Computed values

According to r2SCAN, TiVB<sub>2</sub> (#11) has a heat of formation of -0.89 eV atom⁻¹.

At the r2SCAN level, NiAs-type BeTe shows a heat of formation of 0.09 eV atom⁻¹.